Compound & System & Method & Remark & Electric quadrupole coupling constant C_Q of the O-17 nucleus [MHz] & Electric-field-gradient (EFG) asymmetry η \\
\hline
amorphous gallium-zinc oxide (5:1 Ga:Zn) & O atom (bonded to 2 Ga and 1 Zn; 4.00 Å from the defect) at interstitial H (charge -1; as H on metal; nearest metals Ga at 1.7 Å, Ga at 1.9 Å, Ga at 2.7 Å, Ga at 3.3 Å and Ga at 3.4 Å) & DFT (r2SCAN) & such values missed their lab check; a learned potential made the glass; usually not the lowest form at this charge & 6.14 & 0.34 \\